| compound | symmetry | case | functional | remark | valence band maximum below the vacuum level [eV] | measured |
|---|---|---|---|---|---|---|
| Ba3In4O9 | R32 | (01-12) face, top layer O, then Ba, from the bulk band edges | hybrid DFT (HSE06) | - | 5.17 | - |
| Mg4Te3S | Pmn21 | (010) surface, ending in Mg2Te2 over MgS, from the bulk band edges | hybrid DFT (HSE06) | - | 6.53 | - |
| Ba3TiS5 | I4/mcm | (110) face, top layer Ba, then 2 S, from the bulk band edges | hybrid DFT (HSE06) | - | 4.75 | - |
| GeV2O4F2 | Pnma | (110) face, top layer O, then V, from the bulk band edges | hybrid DFT (HSE06) | - | 6.37 | - |
| Ga4SbAs3 | P-43m | (100) face, top layer a half-occupied layer of As, then 2 Ga, from the bulk band edges | r²SCAN+rVV10 | - | 5.05 | - |
| Rb3Cr(OH)6 | R-3c | (10-14) face, top layer H, then Rb0.5OH2 (out of RbO2H2), Rb0.5O (out of RbO2H2), O and RbCr, from the bulk band edges | hybrid DFT (HSE06) | - | 4.56 | - |
| Ba3Lu2O6 | I4/mmm | (001) surface, ending in O over Ba, from the bulk band edges | DFT (r2SCAN) | - | 4.31 | - |
| Dy3CoAlS7 | P63 | (10-10) face, top layer a half-occupied layer of Co, then S, S, S, Dy, Dy, S, AlS, Dy, S, S, S, S, Dy, AlS, S, Dy, Dy, S, S, S and 2 Co, from the bulk band edges | hybrid DFT (HSE06) | 4f levels left out | 6.42 | - |
| YMoO4 | C2/c | (11-1) face, top layer a half-occupied layer of O, then Mo, from the bulk band edges | hybrid DFT (HSE06) | - | 6.85 | - |
| Sr3CuPtO6 | C2/c | (11-1) face, top layer Sr, then Sr and 2 O, from the bulk band edges | DFT (r2SCAN) | - | 3.06 | - |
| NaCu2(SeO4)2(OH)2 | C2/m | (20-3) face, top layer OH (out of O5H), then 4 O (out of O5H) and Se, from the bulk band edges | DFT (r2SCAN) | - | 6.99 | - |
| Tm2(C2O4)3·6H2O | P-1 | (112) face, top layer 2 O, then H, from the bulk band edges | hybrid DFT (HSE06) | 4f levels left out | 7.91 | - |
| BTO | Amm2 | (100) face, top layer a half-occupied layer of BaO, then TiO2, from the bulk band edges | DFT (r2SCAN) | - | 4.10 | - |
| La3MnFeS7 | P63 | (11-20) face, top layer La, then LaS2, from the bulk band edges | DFT (r2SCAN) | - | 3.93 | - |
| Sr3Ga3N5 | P-1 | (010) face, top layer N, then Sr, from the bulk band edges | DFT (r2SCAN) | - | 3.38 | - |
| Sr8N4S | F-43m | (100) surface, ending in 2 Sr over 2 N, from the bulk band edges | r²SCAN+rVV10 | - | 2.74 | - |
| CuCd2InS4 | I-42m | (110) face, top layer S, then 2 Cd, from the bulk band edges | DFT (r2SCAN) | - | 5.37 | - |
| InSiTe3 | P-31m | (0001) face, top layer 3 Te, then Si, from the bulk band edges | r²SCAN+rVV10 | - | 5.36 | - |
| Ca2Ga2O5 | Ima2 | (110) face, top layer a half-occupied layer of Ga, then CaO, from the bulk band edges | DFT (r2SCAN) | - | 5.64 | - |
| Ag3NbSe2S2 | Cmm2 | (111) face, top layer Ag (out of Ag2Se), then S, from the bulk band edges | hybrid DFT (HSE06) | - | 5.09 | - |
| Mg4MnO5 | C2/m | (201) surface, ending in half a plane of Mn over O, from the bulk band edges | hybrid DFT (HSE06) | - | 4.14 | - |
| CH5B9Br5Cs | P4/nmm | (001) face, top layer H, then C, 4 H, 4 B and 4 B, from the bulk band edges | hybrid DFT (HSE06) | - | 6.65 | - |
| Sc2GeS4 | Pnma | (102) face, top layer Ge, then 2 S, from the bulk band edges | DFT (r2SCAN) | - | 6.00 | - |
| WMo3S8 | P-6m2 | (0001) face, top layer S, then Mo, S, S and W, from the bulk band edges | hybrid DFT (HSE06) | - | 5.63 | - |
| ZnNbO3F | C2/m | (20-1) surface, ending in F over Zn and 2 O, from the bulk band edges | hybrid DFT (HSE06) | - | 8.36 | - |
| potassium μ-oxo-bis(pentachlororuthenate(IV)) | I4/mmm | (001) face, top layer a half-occupied layer of K, then Cl, from the bulk band edges | r²SCAN+rVV10 | - | 5.29 | - |
| LaTa3O9 | C2/m | (100) surface, ending in half a plane of O over 2 O and Ta, from the bulk band edges | hybrid DFT (HSE06) | - | 7.93 | - |
| MgHg2S3 | Cmc21 | (010) face, top layer S, then MgHg2S2, from the bulk band edges | hybrid DFT (HSE06) | - | 6.60 | - |
| NaCdSb | Pnma | (101) surface, ending in NaSb over Na, from the bulk band edges | hybrid DFT (HSE06) | - | 3.69 | - |
| titanite-type CaSi2O5 | C2/c | (110) face, top layer O, then CaSi, from the bulk band edges | hybrid DFT (HSE06) | - | 8.73 | - |
| Y6WO12 | R-3 | (11-20) face, top layer Y, then O, from the bulk band edges | hybrid DFT (HSE06) | - | 4.99 | - |
| tin monoxide | Cmce | (001) face, top layer Sn, then O, from the bulk band edges | r²SCAN+rVV10 | - | 5.16 | SnO (P4/nmm): ionisation energy = 4.65 eV (film, p-type, measured in air, photoelectron spectroscopy in air) |